crystal; space group; case; theory; remark; result
B3 AlAs; -; interstitial iron; DFT-HSE06; "a lower state may be missing; less sure for a partly filled d or f shell; this method missed its lab check"; "transition level above valence band (+2/+1) 0.37 eV; transition level below conduction band (+2/+1) 1.72 eV; transition level above valence band (+1/0) 1.76 eV; transition level below conduction band (+1/0) 0.33 eV"
wurtzite GaN; P63mc; Na on Ga's site, charge -2, no free-carrier scattering, 1e20 defects/cm³, averaged over directions; PBEsol (partly with r2SCAN force constants) + T-matrix and Boltzmann transport; the same calculation in r2SCAN missed its lab check on dopants that give free carriers; lattice thermal conductivity at 300 K (with only the defect's mass change) 164 W/(m K)